Calculated properties

gamma-TeO₂ [P2₁2₁2₁] by rSCAN → theoretical largest gap near E_F 3.451 eV, theoretical HOMO-LUMO gap 3.451 eV; vs lab value: TeO2 (amorphous): optical gap 3.79 eV (UV optical absorption)